Simulation summary

MnZrN (space group P4/nmm)
functional: r2SCAN meta-GGA
energy of formation: -1.23 eV per atom

Mg₈Hg₃MoTe₁₂ (space group P1, triclinic)
functional: r2SCAN+rVV10
energy of formation: -0.62 eV per atom

Zr₁₀IrVO₂₄ (space group P1, triclinic)
functional: r2SCAN+U
energy of formation: -3.42 eV per atom

PdPt2Au2 (space group C2/m)
functional: r2SCAN meta-GGA
energy of formation: -0.02 eV per atom

Bi2NiO4 (space group P4/ncc)
functional: r2SCAN+rVV10
energy of formation: -1.29 eV per atom

Li₂Sr₂AgAsTe₂ (space group P6₃/mmc, hexagonal)
functional: r2SCAN+rVV10
energy of formation: -1.29 eV per atom

Ni2Ir3Zn3 (space group P4/mmm)
functional: DFT (PBEsol)
energy of formation: -0.17 eV per atom

Sr₃SnNb₈O₂₄ (space group C2, monoclinic)
functional: r2SCAN meta-GGA
energy of formation: -2.95 eV per atom

Hf5NbSi10As2 (space group P21/m)
functional: r2SCAN meta-GGA
energy of formation: -0.61 eV per atom

Sr₂SbS₂ (space group P4/nmm, tetragonal)
functional: r2SCAN+rVV10
energy of formation: -1.79 eV per atom

LiY₃Sc₄Si₃Te (space group P4/nmm, tetragonal)
functional: r2SCAN meta-GGA
energy of formation: -0.79 eV per atom

Na₂Pb₂(SO₄)₃ (space group I2₁3, cubic)
functional: r2SCAN meta-GGA
energy of formation: -1.70 eV per atom

LaZr₃N₄ (space group Pm3̄m, cubic)
functional: r2SCAN meta-GGA
energy of formation: -1.58 eV per atom

LiAlGeSiN₄ (space group Pc, monoclinic)
functional: r2SCAN meta-GGA
energy of formation: -1.07 eV per atom

Ca₂ZrO₂ (space group P4/nmm, tetragonal)
functional: r2SCAN meta-GGA
energy of formation: -2.46 eV per atom

ScNiRhIn (space group F4̄3m, cubic)
functional: r2SCAN meta-GGA
energy of formation: -0.64 eV per atom

Ruddlesden–Popper Sr₄Ru₃O₁₀ (space group Cmce, orthorhombic)
functional: r2SCAN meta-GGA
energy of formation: -2.18 eV per atom

Ni3SnGe2 (space group P6/mmm)
functional: DFT-LDA
energy of formation: -0.31 eV per atom

(H₃O)PbFe₅(HSO₄)₆(SO₄)₆ (space group P1, triclinic)
functional: r2SCAN+U+rVV10
energy of formation: -1.45 eV per atom

Zr2CO (space group P4/mmm)
functional: r2SCAN meta-GGA
energy of formation: -1.87 eV per atom

Sn₄Se₃S (space group R3̄m, rhombohedral)
functional: r2SCAN+rVV10
energy of formation: -0.42 eV per atom

Cs₂PdAuI₅ (space group P4/mmm, tetragonal)
functional: r2SCAN meta-GGA
energy of formation: -0.87 eV per atom

GeO₂ (germanium oxide) (space group R3̄m, rhombohedral), nonmagnetic calculation
functional: r2SCAN+rVV10
energy of formation: -1.71 eV per atom
measured: GeO2 (phase not stated): formation enthalpy -580 kJ/mol (298 K)

MnAlI3 (space group R-3)
functional: r2SCAN+U+rVV10
energy of formation: -0.41 eV per atom

DyRuSi₂ (space group Immm, orthorhombic)
functional: r2SCAN meta-GGA
energy of formation: -0.77 eV per atom

HoNiGe3 (space group Cmmm)
functional: r2SCAN meta-GGA
energy of formation: -0.60 eV per atom

InSbSe₃ (space group P2₁/m, monoclinic)
functional: r2SCAN+rVV10
energy of formation: -0.48 eV per atom

Tc5CoGe2 (space group Amm2)
functional: r2SCAN meta-GGA
energy of formation: 0.05 eV per atom

PrCuO₂ (space group R3̄m, rhombohedral)
functional: r2SCAN meta-GGA
energy of formation: -2.42 eV per atom

Hf7TiO16 (space group P1)
functional: r2SCAN meta-GGA
energy of formation: -3.70 eV per atom

La₁₂CuMg₅Pt₅TaO₃₆ (space group P1̄, triclinic)
functional: r2SCAN meta-GGA
energy of formation: -2.82 eV per atom

Zr₃Re₁₀N₂₀ (space group Pmma, orthorhombic)
functional: r2SCAN meta-GGA
energy of formation: -0.51 eV per atom